DFT results

Q: What does PBE give for CsCl-type ZrOs?
A: The density of states within about 0.2 eV of the Fermi energy is 0.203 states/eV per atom, the average vF is 9.441 10⁵ m/s, the isotropically averaged Drude plasma energy is 5.200 eV and the orientation-averaged ρλ product is 16.74 10⁻¹⁶ Ω m².

Q: What does PBEsol on HSE06 bands with spin–orbit coupling give for AlBP₂ (P-4m2) (remark: doubtful)?
A: The electron mobility along the c axis at 300 K is 307.1 cm²/Vs and the hole mobility along the c axis at 300 K is 387.1 cm²/Vs.

Task: estimate the PET-OMAD-S (machine-learned potential) result for RuOsAl4 (Cmmm).
Answer: K0 175 GPa

Q: What does HSE06 give for rock-salt LiBr (Fm-3m) (under 15 GPa pressure)?
A: The calculated lowest direct band-gap energy E_dir is 7.384 eV.
Experimentally, LiBr (NaCl structure, Fm-3m) at ambient pressure has a band gap of 7.6 eV.

Task: estimate the PBEsol on HSE06 bands with spin–orbit coupling result for rock-salt MgSe (Fm-3m) (under 6 GPa pressure).
Answer: electron mobility averaged over all directions at 300 K 191.8 cm²/Vs and directionally averaged hole mobility at 300 K 36.25 cm²/Vs

Q: What does r2SCAN give for TaNb₂ (I4/mmm) (at the lattice parameters of TaMo₂)?
A: The Debye temperature from elastic constants is 282.2 K.

Q: What does r2SCAN give for YAuGa (P6₃/mmc)?
A: The formation enthalpy is -0.90 eV/atom.

Q: What does LAK give for TiGa3 (P4/mmm)?
A: The density of states within about 0.2 eV of the Fermi energy is 0.577 states/eV per atom and the average vF is 5.112 10⁵ m/s.

Q: What does PET-OMAD-S (machine-learned potential) give for VW₃N₄ (P-6m2)?
A: The formation enthalpy is -0.62 eV/atom.

Task: estimate the PBEsol result for PbSnSeTe (R3m).
Answer: a 4.380 Å, c 21.45 Å, density ρ 7.442 g/cm^3 and mean NN distance 3.047 Å

Task: estimate the PBEsol result for Ti2CGe MAX phase (P63/mmc) (+3% biaxial strain in the (0001) plane).
Answer: density of states within about 0.2 eV of the Fermi energy 0.418 states/eV per atom, E_strained − E_unstrained 22.93 meV per atom and average in-plane normal stress (+ tensile, − compressive) 9.135 GPa

Q: What does TPSS give for A15 Mo₃Ge (remark: doubtful)?
A: The density of states within about 0.2 eV of the Fermi energy is 0.435 states/eV per atom.